An inhibitor layer of pyridine (bound by pyridine → C5H4N* + ½ H2) on bare Mo(110) surface (surface cell area 1.54 nm²) was studied in rev-vdW-DF2//r²SCAN+rVV10 (remark: r2SCAN+rVV10 missed its lab check on layers' densities and losses), where its reaction energy per added molecule (from 3.9 to 4.6 per nm²) equals -0.82 eV and its reaction energy per added molecule (from 4.6 to 5.2 per nm²) equals 0.22 eV.
Within DFT (PBEsol), B2Co3Hf (P6/mmm, hexagonal) (r2SCAN lattice parameters and atomic positions) (remark: the lattice has imaginary phonons at 295 K in one or more functionals) is found to have a product ρλ of resistivity and mean free path (constant mean free path, along a) of 23.2 ×10⁻¹⁶ Ω m², a product ρλ of resistivity and mean free path (constant mean free path, along c) of 5.81 ×10⁻¹⁶ Ω m² and a product ρλ of resistivity and mean free path (constant mean free path, from the conductivity's mean over directions) of 11.6 ×10⁻¹⁶ Ω m².
Within PBE0-D3(BJ)//ωB97X-D3(BJ), the gas-phase dissociative electron attachment e⁻ + AlMe3(NCMe) → AlMe2(NCMe) + CH3⁻ (NCMe: acetonitrile) (remark: not checked against measurements) is found to have a thermochemical threshold energy at 0 K of 3.04 eV.
Within rev-vdW-DF2, Ti(C6H6)(ads) on TiSi2(021) (C49 structure, Si termination, a < c < b) is found to have a net Bader charge on the adsorbate of 0.88 e, a work function change on adsorption (one adsorbate per 1.36 nm²) of -0.83 eV and a highest harmonic wavenumber of the adsorbate of 3124 cm-1.
Within optB88-vdW//rev-vdW-DF2, Ta(NH2)I/ε-TaN(10-11) (N-terminated surface) (remark: the same calculation in rev-vdW-DF2 missed its lab check) is found to have a formation energy (against Ta(s), HI(g), NH3(g) and H2(g)) of -3.39 eV.
The As–O complex (As_Si–O_C) in 4H-CSi (4H polytype, charge +2, spin 1/2, on the hexagonal site of C and the quasi-cubic site of Si, about Cs symmetry, nucleus: C with 4 Si at 1.86 to 1.90 Å, 4.62 Å from the atom with the most spin, mean of 2 alike) was studied in HSE06 hybrid DFT, where its principal ¹³C hyperfine value (smallest in size) equals 10.9 MHz, its principal ¹³C hyperfine value (middle in size) equals 10.9 MHz, its principal ¹³C hyperfine value (largest in size) equals 16.2 MHz and its core-polarization part of the isotropic ¹³C hyperfine coupling equals -1.60 MHz.
Within r²SCAN+rVV10, ZrO2, tetragonal, S.G. P42/nmc, cation sites 12.5% Sc and 12.5% Ta (fully relaxed, single Zr24Sc4Ta4O64 SQS) is found to have an effective coordination number of Sc of 6.3, a mean bond length of Sc of 2.155 Å, an effective coordination number of Zr of 6.6, a mean bond length of Zr of 2.148 Å, an effective coordination number of Ta of 5.2 and a mean bond length of Ta of 1.973 Å.
Within r²SCAN ΔSCF on r²SCAN+rVV10 geometries, a surface Ru atom (bonded to 9 Ru, and to F of the adsorbate; level with the adsorbate-free surface's top heavy atom; one of 3 alike) beside intact adsorbed TaF5 on pristine Ru(0001) (surface coverage 0.99 nm⁻²) (remark: its lab check passed, but had no case like this) is found to have a core-level Ru 3d5/2 binding energy (from the Fermi level, calibrated to one measured line) of 279.80 eV, a core-level Ru 3d5/2 binding-energy shift (relative to the substrate's own line) of -0.19 eV, an initial-state part of the Ru 3d5/2 shift (relative to the substrate's own line) of -0.12 eV and a final-state (screening) part of the Ru 3d5/2 shift (relative to the substrate's own line) of -0.07 eV.
Within r²SCAN on r²SCAN+rVV10 geometries, a surface O atom (bonded to Ir, and to Si of the adsorbate; 0.9 Å above the adsorbate-free surface's top heavy atom) beside reacted SiH(NMe2)3 (rearranged) on Ir(111)-(2×2) with 0.25 ML of O in fcc sites (surface coverage 0.98 nm⁻²) (remark: other products may be lower) is found to have a Bader charge of O (ground state) of -1.37 e and a Bader charge of O (with the core hole, counting its charge) of -0.83 e.
An In atom (bonded to 5 O; 3.07 Å from the defect) at interstitial H (charge +1; as a hydroxyl; nearest metals In at 2.4 Å, In at 2.5 Å, In at 2.6 Å, Ga at 3.1 Å and In at 3.1 Å) in amorphous 3:1:1 indium-gallium-zinc oxide was studied in LAK on r²SCAN geometries (remark: such values missed their lab check, which had only other elements; a learned potential made the glass), where its quadrupole coupling C_Q of ¹¹⁵In equals -210 MHz.
Within HSE06 + transition-state theory with a kT/h prefactor, a regular O atom near the interface of amorphous Al2O3 on bixbyite In2O3(001) (0.1 Å into the amorphous Al2O3 from interface 1, total charge +1, reaction: O-H → H on another O, sought towards the channel's middle) (remark: one path at one site in one model; not checked against measurements) is found to have a log10 of the zero-point-corrected reverse rate per second (at 125 °C) of 5.1 and a log10 of the zero-point-corrected reverse rate per second (at 400 °C) of 8.5.
Dicarbonyl(methylcyclopentadienyl)(nitrosyl)molybdenum adsorbed on methyl-functionalized amorphous SiO2 (model of SiOCH) with 2.8 Si-CH3/nm² and 1.4 OH/nm² (surface cell area 1.45 nm²) was studied in r²SCAN+rVV10 (remark: one patch of a glass that a learned potential made; the slab may have a lower form), where its change in the cell's dipole moment on adsorption (positive if its positive end points outward) equals -0.37 e Å, its zero-point correction to the adsorption energy equals 0.04 eV and its harmonic entropy of adsorption (250 °C, 1 bar) equals -203 J/(mol K).
Within DD-r²SCAN, P replacing O (P_O) in monoclinic HfO2 (P21/c, monoclinic) (energetically preferred configuration in each charge state) (remark: not checked against measurements) is found to have a transition level above valence band (+1/-1) of 3.91 eV, a pressure coefficient of the transition level's height above the valence band (+1/-1) of -6 meV/GPa and a pressure coefficient of the transition level's depth below the conduction band (+1/-1) of 14 meV/GPa.
Within r2SCAN meta-GGA, trivalent Si center back-bonded to two Si atoms and one O atom near the Si(001)/HfO2 interface (0.6 Å into the Si from interface 2, the lower (001) face of Si against HfO2, total charge +1, reaction: Si-H + H in a bond of the channel → bare Si + H2) (remark: one path at one site in one model; only H's modes are counted; the same calculation in HSE06 missed its lab check) is found to have a zero-point correction to the forward barrier (with hydrogen) of -0.086 eV, a zero-point correction to the forward barrier (with deuterium) of -0.061 eV, a zero-point correction to the reverse barrier (with hydrogen) of -0.026 eV, a zero-point correction to the reverse barrier (with deuterium) of -0.018 eV, a zero-point correction to the reaction energy (with hydrogen) of -0.060 eV and a zero-point correction to the reaction energy (with deuterium) of -0.042 eV.
Within r²SCAN+rVV10, rock salt Ga0.75Sc0.25N with compensating vacancies on 2.08% of the cation sites and compensating vacancies on 2.08% of the N sites (stress-free, one quasi-random Ga35Sc12N47 cell) is found to have a lattice constant a of 4.297 Å.
As on N's site next to interstitial H in wurtzite GaN (P63mc) (charge +1, Cs symmetry, local vibrational mode: the highest of 4, mainly a stretch of N-H) was studied in RPBE at r²SCAN's lattice, where its harmonic wavenumber (72-site cell, one k-point) equals 2913 cm-1.